First-principles data

Compound	Symmetry	System	Theory	Computed band gap [eV]	experimental value
GaIn₂Rh₂La₃	Amm2, #38	-	DFT-PBEsol	0.00	-
Co₇Rh₃	Amm2, #38	-	PBEsol+DMFT	0.00	-
Rh₅Ge₃	Pbam, #55	(100) slab, 10.8 Å slab	hybrid DFT (HSE06)	0.00	bulk Rh5Ge3 (Pbam): band gap 0 eV (a metal, no gap)
AgNiCo₃Nb	R3m, #160	-	hybrid DFT (HSE06)	0.00	-
Al₂La₈Sb₂SeS₃	C2/m, #12	-	vdW-DF2	0.00	-
NiSrTeO₆	P312, #149	-	hybrid DFT (HSE06)	3.30	-
LaNiGa	P63/mmc	-	hybrid DFT (HSE06)	0.00	-
Ca2MgO3	Immm	-	rMS-RPBEl	4.63	-
Sc₂GaN₃	Imm2, #44	-	hybrid DFT (HSE06)	3.94	-
VTi₃Te₈	R3̄m, #166	2D slab, 1 monolayer	HSE12	0.00	-
Sc3O	P6322	-	HSE12s	0.00	-
Mn₂Ge	-	slab model of the (101̄0) surface, thickness ≈ 14 Å	hybrid DFT (HSE06)	0.00	-